formula; space group; system; theory; remark; result
amorphous InGaZnO4; -; "Zn atom (neighbours O at 1.85, 1.92, 2.11 and 2.16 Å; nearest metal Ga at 2.82 Å; 2.77 Å from the defect) at an O vacancy (charge +1; the missing O was bonded to 1 Ga and 3 Zn; nearest metals Ga at 1.6 Å, Zn at 2.0 Å, Zn at 2.7 Å, Zn at 2.8 Å and Ga at 3.6 Å)"; LAK on r2SCAN geometries; "a learned potential made the glass; this form is never the stable one in HSE06"; "local s spin magnetization inside the PAW sphere -0.001 electrons; p contribution to the atom's net spin in its projector augmented-wave (PAW) sphere -0.001 electrons; l = 2 spin population in the atom's PAW augmentation sphere 0.004 electrons"
lone phosphorus adatom on monolayer MoS2; -; -; r2SCAN+rVV10; this method missed its lab check on barriers; E_a for hopping along the fast-diffusion direction 0.608 eV
bare Cu(111); -; inhibitor layer of methoxytrimethylsilane (bound by SiMe3(OMe) → SiC4H11O* + ½ H2), 1.48 nm² cell; rev-vdW-DF2//r2SCAN+rVV10; "r2SCAN+rVV10 missed its lab check on layers' densities and losses; this layer may not form"; "ΔE_rxn per added molecule, 0 → 0.7 nm⁻² 0.27 eV; ΔE_rxn per added molecule, 0.7 → 1.3 nm⁻² 0.15 eV; ΔE_rxn per added molecule, 1.3 → 2 nm⁻² 0.22 eV"
θ-Al2O3; C2/m; Si on Al's site next to a vacancy of O, in its lowest form at each charge; DFT (r2SCAN); not checked against measurements; "transition level ε(+1/0) measured from the VBM 4.60 eV; d(E_T − E_V)/dp, +1/0 level 4 meV/GPa; pressure dependence of the (+1/0) level depth below E_C, d(E_C − E_T)/dP 41 meV/GPa"
amorphous In-Ga oxide (In:Ga = 1:2); -; "O atom (bonded to 3 Ga; 1.55 Å from the defect) at an O vacancy (charge 0; the missing O was bonded to 1 In and 2 Ga; nearest metals Ga at 1.6 Å, Ga at 1.8 Å, In at 2.2 Å, Ga at 3.2 Å and Ga at 3.5 Å)"; LAK on r2SCAN geometries; "such values missed their lab check; a learned potential made the glass"; ¹⁷O quadrupole coupling constant (C_Q) 3.53 MHz
tungsten silicide; I4/mmm, #139; randomly distributed B_Si substitutional defects, c = 5.8/100 per lattice site, or 9% relative to Si sites only, static ions, directional average; r2SCAN + Kubo-Greenwood on PBEsol geometries; "not checked against measurements; over 15% unsure, as the sampled cells differ; the extrapolation to zero broadening is over 20% unsure; the host has few or slow carriers, so it may be off severalfold"; "ρ_0 29.0 micro-ohm cm; ratio of residual resistivity ρ_0 to defect content 5.0 μΩ cm per % of sites"
wurtzite AlN with Ca on 8.33% of the cation sites and Zr on 8.33% of the cation sites; -; (0001) film at 0% biaxial strain, one quasi-random Al40Ca4Zr4N48 cell; r2SCAN+rVV10; -; "calculated density 3.505 g/cm³; effective frequency of polar phonons polarized perpendicular to c 611 cm⁻¹; effective IR-active phonon frequency for E ∥ c 534 cm⁻¹"
the reaction SiH2I2* → SiHI2* + H* on Ni/Si-terminated NiSi(010) (axes b < a < c); -; -; harmonic transition-state theory on optB88-vdW//rev-vdW-DF2; the same calculation in rev-vdW-DF2 missed its lab check on barriers; "base-10 logarithm of the forward reaction rate constant in s⁻¹ at 200 °C 12.8; base-10 logarithm of the forward reaction rate constant in s⁻¹ at 300 °C 12.9; base-10 logarithm of the forward reaction rate constant in s⁻¹ at 400 °C 13.0; log10 of the reactive sticking coefficient at 300 °C 0.0"
W(NtBu)2(NMe2)2 adsorbed on bare α-quartz SiO2(0001), closed by siloxane bridges; -; adsorbed as the whole molecule, 0.70 per square nanometre; r2SCAN+rVV10; -; "total Bader charge summed over the adsorbate atoms, net of nuclear charge 0.03 e; change in vacuum level on adsorption -0.07 eV"
Si2N2O-covered Si(001); -; "Si atom (bonded to 1 O at 1.66 Å, 1 N at 1.80 Å and 2 Si at 2.37 to 2.45 Å; 0.8 Å into the Si from the interface) in a stack"; PBEsol ΔSCF on HSE06 geometries; "atoms' shifts narrowly missed their lab check; one small model of the interface; the frozen core made Si's shifts 12% too large in test molecules"; "Si 2p XPS peak shift towards higher binding energy from the average position inside the elemental silicon 1.78 eV; Si 2p binding energy shift without final-state screening, measured from the average line inside the silicon 1.30 eV; core-hole screening contribution to the Si 2p shift with respect to the average line inside the elemental silicon 0.48 eV"
gas-phase reaction Hf(NMe2)2 → Hf(NMe2) + NMe2; -; -; PBE0-D3(BJ); -; "Hf-L bond length in the reactant (L = leaving ligand, bound through N) 1.986 Å; total WMBO to the leaving ligand 1.12; relaxed force constant (1/compliance constant) of the scissile bond 344 N/m; total Bader charge of the departing ligand in the reactant complex -0.61 e; ΔE_elec for dissociation into unrelaxed fragments 397 kJ mol⁻¹"
gas-phase dissociative electron attachment e⁻ + Ga(allyl)Me2 → Ga(allyl)Me⁻ + CH3; -; -; r2SCAN-D4//ωB97X-D3(BJ); not checked against measurements; thermochemical onset at 0 K 1.67 eV
bare TiN(100); -; "reaction Ru(tmm)(CO)3 → Ru(tmm)(CO)2* + CO* (Ru(tmm)(CO)3 = tricarbonyl(trimethylenemethane)ruthenium) at a full inhibitor layer of HCOOH (bound by HCOOH → CHO2* + ½ H2; 5.6 per nm²), less one molecule per cell,, 1.78 nm² cell"; r2SCAN+rVV10; not checked against measurements; reaction energy from the separated reactants to the adsorbed products -0.01 eV
2-atom rhodium cluster supported on monolayer SnS2 in the 1T phase; -; most stable three-dimensional or standing geometry; r2SCAN+rVV10; -; "minimum Rh-Rh interatomic distance in the cluster 2.54 Å; nearest-neighbour distance to surface S 2.15 Å; cluster net charge from Bader analysis 0.30 e; cluster net spin magnetic moment from Hirshfeld analysis 1.7 μ_B; cluster–support adhesion energy, E_adh (gas-phase cluster fixed in the adsorbed geometry as reference, positive for binding) 5.12 eV"
Cu at the Σ9 (221)[1-10] symmetric tilt grain boundary in fcc Ir; -; one solute atom per 0.89 nm²; DFT (PBEsol); only its sign in r2SCAN was checked against measurements; Δ(2γ_int) per solute atom in the Rice-Wang model, solute in the as-cleaved position (negative = embrittling) -0.26 eV
TiCl4 on unpassivated, bare W(110); -; coverage 0.88 per nm², reacted: split into TiCl2 (on W) and 2 × Cl (on W), 2 Ti-Cl bonds opened; r2SCAN+rVV10; "this method missed its lab check; other products may be lower"; adsorption energy with surface reaction, referenced to the gas-phase molecule (exothermic negative) -4.01 eV
gas-phase dissociative ionization e⁻ + Ir(EtCp) → Ir + EtCp⁺ + 2 e⁻; -; -; B2GP-PLYP-D3(BJ)//ωB97X-D3(BJ); "not checked against measurements; includes a large, rough spin-orbit shift; a ground state's spin is unsure"; thermochemical onset at 0 K 10.95 eV
bare Mo(110) slab; -; "surface Mo atom (bonded to 10 Mo, and to F of the adsorbate; level with the adsorbate-free surface's top heavy atom; one of 2 alike) beside reacted HF (split into F (on Mo) and H (on Mo)), surface coverage 0.89 nm⁻²"; RPBE ΔSCF on r2SCAN+rVV10 geometries; "its lab check passed, but had no case like this; other products may be lower"; "binding energy E_b of the molybdenum 3d5/2 level with respect to the Fermi energy after calibration to one experimental line 227.78 eV; Mo 3d5/2 chemical shift referenced to the substrate's own Mo 3d5/2 line -0.12 eV"
amorphous Ta2O5 with 4.7×10¹⁴ OH/cm²; -; MoOF4 adsorbed, A = 1.27 nm² per cell; r2SCAN+rVV10; "not checked against measurements; includes a surface proton's move; one patch of a glass that a learned potential made; the slab has a lower form"; molecular adsorption energy (negative if bound) -1.78 eV
the aqueous cleavage of the Ge-H bond of GeH(GeH3)2-H (a cluster model of germanium) by water; -; 3 further explicit waters, in pure water, direct path with no adduct; PBE0-D3(BJ)/SMD//B3LYP-D4; "this method missed its lab check; the change with temperature is unreliable; ωB97M-V's barriers for Ge and SiGe are far above those from measured etch rates"; "log10 of the per-bond transition state theory rate in s⁻¹ at 80 °C in pure H2O -14.8; log10 of the per-bond transition state theory rate in s⁻¹ at 160 °C in pure H2O -11.3"
gas-phase reaction GeMe(OMe)3 → GeMe(OMe)2 + OMe; -; -; ωB97M(2)//PBE0-D3(BJ); not checked against measurements; enthalpy of bond dissociation at 298 K 392.8 kJ mol⁻¹
Ce-doped Pca21 HfO2, 12.5% of cation sites, with (100)-layered dopants occupying adjacent cation planes in sequence; -; no applied stress, Hf28Ce4O64 model cell, single-domain crystal, axis convention: 1 the longest axis, 3 parallel to P on the fluorite-referenced branch; DFT (r2SCAN); not checked against measurements; "33 component of the piezoelectric strain tensor d -2.6 pm/V; 31 component of the piezoelectric strain tensor d -3.5 pm/V; 32 component of the piezoelectric strain tensor d -2.1 pm/V; 15 component of the piezoelectric strain tensor d -3.0 pm/V; 24 component of the piezoelectric strain tensor d 6.9 pm/V; effective d33,f of a film clamped by its substrate, along c -4.33 pm/V"
single Co adatom on freestanding single-layer h-BN with an N-centred tetravacancy (central N and its three neighbours removed); -; -; r2SCAN+rVV10; this method missed its lab check; "adsorption energy at the most stable site, relative to the isolated atom (positive = bound) 7.59 eV; formation energy at the most stable site, referenced to bulk Co -2.70 eV; energy at the most stable site relative to an adatom on the pristine sheet -6.84 eV"
m-hafnium dioxide; -; barium–silicon defect pair (BaHf–SiHf), charge -2, C1 symmetry, local vibrational mode: the 2nd highest of 2, mainly a stretch of O-Si; DFT (r2SCAN); its lab check passed, but had no case like this; "harmonic wavenumber 880 cm⁻¹; wavenumber ν̃ in the harmonic approximation (Si-30 replacing Si-28 on the defect's Si site) 871 cm⁻¹; ¹⁸O-labelled mode wavenumber in the harmonic approximation (label replacing one ¹⁶O at 1.64 Å from the Si of the defect) 853 cm⁻¹"